Compound & Symmetry & Functional & Result \\
\hline
Y$_{3}$GaSc$_{6}$N$_{10}$ & #6 & PET-MAD-S 1.6 (machine-learned potential) & ω$_{max}$(Γ) of the simulation cell 629.8 cm-1; energy of mixing ΔE$_{mix}$ (reference states: Y$_{2}$Sc$_{3}$N$_{5}$ and Ga$_{2}$Sc$_{3}$N$_{5}$, both in space group C2/m) 20.78 meV atom⁻¹ \\
Pb$_{3}$GeSSeTe$_{2}$ & #25 & SevenNet-l3i5 (machine-learned potential) & ω$_{max}$(Γ) of the simulation cell 170.3 cm-1 \\
ordered KI$_{0.75}$Cl$_{0.25}$ & #229 & PBEsol & ω$_{max}$(Γ) of the simulation cell 116.0 cm-1; isotropic Poisson ratio (VRH) 0.284; polycrystalline longitudinal elastic wave velocity v$_{l}$ 2.793 km/s; polycrystalline transverse sound velocity 1.533 km/s; Debye temperature derived from elastic moduli 155.0 K \\
ordered In$_{0.25}$Al$_{0.25}$Ga$_{0.5}$Sb & #25 & PBE & ω$_{max}$(Γ) of the simulation cell 305.6 cm-1; energy of mixing ΔE$_{mix}$ (reference states: InGa$_{3}$Sb$_{4}$ and InAl$_{3}$Sb$_{4}$, both in space group Pmm2) 3.006 meV atom⁻¹ \\